Calculated properties

At the r2SCAN+rVV10 level, AgAu3Pt2 [Cmcm, No. 63] shows a bulk modulus of 190 GPa.

According to DFT (r2SCAN), Ba2CdF2S2 [P4_2/nmc, No. 137] has a bulk modulus of 54 GPa.

At the DFT (r2SCAN) level, LiO3W [P-1, No. 2] shows a bulk modulus of 99 GPa.

According to DFT (r2SCAN), NdTbGaAlO6 [P-1] has a bulk modulus of 199 GPa.